Hf0.938V0.062O2 in P21/c, random alloy | r2SCAN meta-GGA | mean Hf–O NN distance 2.14 angstrom | mean V–O NN distance 2.08 angstrom
monoclinic Bi2InS4Cl (20-3) surface in C2/m, S-terminated, with a half layer of Cl, S and Bi beneath | r2SCAN+rVV10 | Δz of surface S (positive away from the slab center) 0.06 angstrom
rhombohedral CsAuF6 (cesium hexafluoroaurate) in R-3, (10-10) facet, F-terminated, with a half layer of F and F beneath, from the bulk band edges | HSE06 hybrid DFT | CBM depth below vacuum 5.92 eV
RbVF4·2H2O in C2/c, (100) surface, ending in half a plane of Rb over H | r2SCAN+U | E_surf 0.29 J/m2
monoclinic BaMg3TiN4 in Cm, aluminum-on-titanium substitution, in the growth regime where the defect forms most readily | r2SCAN with HSE06 band edges (remark: further charges may be stable) | formation energy E_f of the defect with charge 0 for a Fermi level at the top of the valence band 1.39 eV | formation energy E_f of the defect with charge -1 for a Fermi level at the top of the valence band 1.85 eV
wilhelmkleinite (ZnFe2(AsO4)2(OH)2), (011) facet, O-terminated, with a half layer of Zn and OH beneath, from the bulk band edges | r2SCAN+U | CBM depth below vacuum 5.02 eV
Sr4Hf3SnO12 in P-1, Sb on Sn's site | DD-RSH-CAM | (+/−) transition level above the valence band 5.42 eV | (+/−) transition level below the conduction band 1.85 eV
BeTe0.631Se0.369 in F-43m, random alloy | r2SCAN meta-GGA | mean Be–Te NN distance 2.43 angstrom | mean Be–Se NN distance 2.28 angstrom